{"formula": "α-In2Se3-type GaInSSe2 monolayer, atomic planes Se/Ga/S/In/Se from bottom to top", "case": "polar start, lower cation fourfold and upper cation sixfold coordinated, relaxed", "xc": "r²SCAN+rVV10", "remark": "not checked against measurements", "thickness d (outermost atomic plane to outermost atomic plane) [angstrom]": 6.28, "middle-anion height above the mean metal plane [angstrom]": 0.286, "2D electric polarization along the upward surface normal [pC/m]": -13.71, "voltage of the top-side vacuum with respect to the bottom-side vacuum [V]": -1.548}